r²SCAN run on NbW2MoB4 in Amm2, Ga substituting for B (site 1 of 3), 1 in 12 finished: lattice constant a = 6.309 Å, lattice constant b = 3.227 Å, lattice constant c = 8.644 Å, change in volume per atom = 3.909 %
TM run on K3YCl6 in R-3 finished: mean electron effective mass = 0.59 m_e
GGA-PBEsol run on Au5PdCa8 in I-4, no. 82 finished: density of states within about 0.4 eV of the Fermi level = 0.513 states/eV per atom
GGA-PBEsol run on Ta5W4Pd in P4/mmm, (101) surface, 12.7 Å film finished: surface energy = 3.41 J/m2
GGA-PBEsol run on SnGe6Si9 in Pm, no. 6, Si-site Ga (GaSi) (site 1 of 9), 1/18 substitution finished: substitution energy = 0.13 eV
HISS run on silicon monoselenide in Cmc21, no. 36, 2D sheet, 1 layer thick finished: electron affinity = 4.00 eV
GGA-PBEsol run on cesium monouranate in I4/mmm, no. 139, (100) facet, 4.4 Å thick layer finished: calculated band gap = 1.86 eV
WC run on AlZnNi4 in C2/m, no. 12 finished: density of states within about 0.2 eV of the Fermi level = 0.792 states/eV per atom